Simulation summary

MACE-MPA-0 (machine-learned potential) run on Zr2MoGe2 (P4/mbm) finished: elastic constant C11 = -106.5 GPa, elastic constant C12 = 446.8 GPa, elastic constant C13 = 81.70 GPa, elastic constant C33 = 217.0 GPa, elastic constant C44 = 104.5 GPa
SevenNet-l3i5 (machine-learned potential) run on Ge₂NiPd₂Ti (P4̄m2, No. 115) finished: elastic constant C11 = 176.6 GPa, elastic constant C12 = 145.0 GPa, elastic constant C13 = 121.4 GPa, elastic constant C33 = 266.4 GPa, elastic constant C44 = -9.07 GPa
PET-OMAD-S (machine-learned potential) run on ZnAl2B6 (P6/mmm), on the lattice of MgAl2B6 finished: elastic constant C11 = 507.8 GPa, elastic constant C12 = 68.47 GPa, elastic constant C13 = -4.51 GPa, elastic constant C33 = 334.2 GPa, elastic constant C44 = -2.49 GPa
LDA run on NbNi (Pm3̄m, No. 221) (remark: doubtful: the cell is unstable against strain in DFT) finished: elastic constant C11 = 164.7 GPa, elastic constant C12 = 254.2 GPa, elastic constant C44 = 31.11 GPa